Computed values

ZrAl$_2$Mn$_3$ (P4/mmm) by LDA (VWN) -> electronic density of states near the Fermi level (within about 0.2 eV) 1.196 states/eV per atom, spin polarization P close to the Fermi level -36.14 %
Cu$_2$CdGeSe$_2$Te$_2$ (Fmm2) by optB86b-vdW -> electronic density of states near the Fermi level (within about 0.2 eV) 0.065 states/eV per atom
AlGeTe$_2$ (R-3m) by r2SCAN -> electronic density of states near the Fermi level (within about 0.2 eV) 0.317 states/eV per atom, mean Fermi velocity ⟨v$_F$⟩ 8.243 10⁵ m/s
Zr$_2$RuZn (P4/mmm), on the lattice of Ti2RuZn by r2SCAN -> electronic density of states near the Fermi level (within about 0.2 eV) 0.378 states/eV per atom, mean Fermi velocity ⟨v$_F$⟩ 4.516 10⁵ m/s, direction-averaged Drude plasma frequency 4.547 eV, ω$_p$ (basal plane) 4.735 eV, c-axis unscreened plasma energy 4.146 eV, ρ$_{0λ}$ averaged over transport directions 14.28 10⁻¹⁶ Ω m²
BaPdCuSi (R3m) by MS-B86bl -> electronic density of states near the Fermi level (within about 0.2 eV) 0.404 states/eV per atom, mean Fermi velocity ⟨v$_F$⟩ 6.394 10⁵ m/s
Sb$_3$Te$_2$ (R-3m) by MGGAC -> electronic density of states near the Fermi level (within about 0.2 eV) 0.514 states/eV per atom
Sc$_3$CoAl$_3$Ge$_2$ (P-62m) by r2SCAN+rVV10 -> electronic density of states near the Fermi level (within about 0.2 eV) 0.311 states/eV per atom
In$_2$GaSb$_3$ (P3m1) by PBEsol -> electronic density of states near the Fermi level (within about 0.2 eV) 0.043 states/eV per atom, modulus of rigidity (Hill average) 22.68 GPa, Hill Young's modulus E$_H$ 58.26 GPa, C$_{11}$ 78.11 GPa, C$_{12}$ 29.55 GPa, C$_{13}$ 25.76 GPa
TiCoGe (P63/mmc) by PBEsol -> electronic density of states near the Fermi level (within about 0.2 eV) 0.822 states/eV per atom
Li$_2$Al (Cmcm) by r2SCAN -> electronic density of states near the Fermi level (within about 0.2 eV) 0.236 states/eV per atom
TiMo$_3$ (Immm) by PBEsol -> electronic density of states near the Fermi level (within about 0.2 eV) 0.652 states/eV per atom, mean Fermi velocity ⟨v$_F$⟩ 5.154 10⁵ m/s
Si$_2$Te$_3$ (R-3m), on the lattice of Ge2Te3 by HSE06 -> electronic density of states near the Fermi level (within about 0.2 eV) 0.413 states/eV per atom
AuAsS (Cm) by rVV10 (remark: doubtful) -> electronic density of states near the Fermi level (within about 0.2 eV) 0.475 states/eV per atom
Sc$_3$RhNi$_2$ (P4/mmm) by AM05 -> electronic density of states near the Fermi level (within about 0.2 eV) 0.594 states/eV per atom
HfTaWMo (Pmmm) by HSE06 -> electronic density of states near the Fermi level (within about 0.2 eV) 1.020 states/eV per atom, mean Fermi velocity ⟨v$_F$⟩ 5.797 10⁵ m/s
Y$_2$NS (P6$_3$/mmc) by LAK -> electronic density of states near the Fermi level (within about 0.2 eV) 0.350 states/eV per atom
V$_2$MoRu (Fm-3m) by r2SCAN -> electronic density of states near the Fermi level (within about 0.2 eV) 0.415 states/eV per atom, direction-averaged Drude plasma frequency 4.030 eV, ρ$_{0λ}$ averaged over transport directions 15.88 10⁻¹⁶ Ω m²
RuB (P-6m2), +2.4% biaxial strain in the (11-20) plane by rev-vdW-DF2 -> electronic density of states near the Fermi level (within about 0.2 eV) 0.291 states/eV per atom, mean Fermi velocity ⟨v$_F$⟩ 6.301 10⁵ m/s, E(ε) − E(0) 23.96 meV atom⁻¹, mean in-plane stress σ$_∥$ (positive = tensile) 15.18 GPa
CaMgAgLa (F-43m) by HSE06 -> electronic density of states near the Fermi level (within about 0.2 eV) 0.661 states/eV per atom, mean Fermi velocity ⟨v$_F$⟩ 4.129 10⁵ m/s, modulus of rigidity (Hill average) 18.47 GPa, Hill Young's modulus E$_H$ 47.25 GPa, C$_{11}$ 54.48 GPa, C$_{12}$ 26.32 GPa
Ca$_3$Ni$_2$O$_5$ (Immm) by rVV10 -> electronic density of states near the Fermi level (within about 0.2 eV) 0.389 states/eV per atom, spin polarization P close to the Fermi level -45.39 %, highest spin moment of any atom 0.234 μB
ZrNbWPd (Immm) by r2SCAN+D3(BJ)-ATM -> electronic density of states near the Fermi level (within about 0.2 eV) 0.740 states/eV per atom
TaNi$_2$Si$_2$ (I4/mmm) by r2SCAN -> electronic density of states near the Fermi level (within about 0.2 eV) 0.449 states/eV per atom
ScAgCd2 (Fm-3m), +0.8% biaxial strain in the (111) plane by rSCAN -> electronic density of states near the Fermi level (within about 0.2 eV) 0.436 states/eV per atom, mean Fermi velocity ⟨v$_F$⟩ 6.015 10⁵ m/s
MoB$_4$ (P6$_3$/mmc) by HSE06 -> electronic density of states near the Fermi level (within about 0.2 eV) 0.102 states/eV per atom
ZrAgInAl (Pmmm), on the lattice of ZrZnInAl by r2SCAN -> electronic density of states near the Fermi level (within about 0.2 eV) 0.350 states/eV per atom, mean Fermi velocity ⟨v$_F$⟩ 6.215 10⁵ m/s, direction-averaged Drude plasma frequency 4.786 eV, ρ$_{0λ}$ averaged over transport directions 16.09 10⁻¹⁶ Ω m²
β-LiAl (Fd-3m), +1.5% biaxial strain in the (110) plane by HSE06 (remark: doubtful: the k-mesh, or the interpolation on it, may be too coarse) -> electronic density of states near the Fermi level (within about 0.2 eV) 0.127 states/eV per atom
RuNiIr (I4mm) by LDA (VWN) -> electronic density of states near the Fermi level (within about 0.2 eV) 1.333 states/eV per atom, mean Fermi velocity ⟨v$_F$⟩ 3.566 10⁵ m/s
A15 Nb$_3$Ge (Pm-3n) by PBEsol -> electronic density of states near the Fermi level (within about 0.2 eV) 1.410 states/eV per atom
Hf2Ir (I4/mcm) by revTPSS -> electronic density of states near the Fermi level (within about 0.2 eV) 0.899 states/eV per atom
ZrTaV$_2$Ge$_2$ (P4mm) by LDA -> electronic density of states near the Fermi level (within about 0.2 eV) 0.443 states/eV per atom
BaGa$_2$Si$_2$ (P-3m1), on the lattice of BaAl2Si2 by HSE06 -> electronic density of states near the Fermi level (within about 0.2 eV) 0.118 states/eV per atom
Au$_5$InSb (P4/mmm), on the lattice of Pd5InSb by r2SCAN -> electronic density of states near the Fermi level (within about 0.2 eV) 0.274 states/eV per atom